Crystal, Symmetry, Case, Functional, Remark, Result
PtCdPb, P-43m, -, RPBE, -, N(E) within ~0.4 eV of EF 0.473 states/eV per atom
hexagonal Zn₃TlPAs₂, #187, -0.5% (0001) biaxial strain, PBEsol, -, volume per atom 20.9 A^3/atom
rhombohedral SrCaTi₂O₆, #160, -, MACE-MPA-0 (machine-learned potential), -, volume per atom 12.2 A^3/atom
matlockite-type BaFBr, P4/nmm, -, PBE, without LO-TO splitting, highest Γ-point phonon frequency 250 1/cm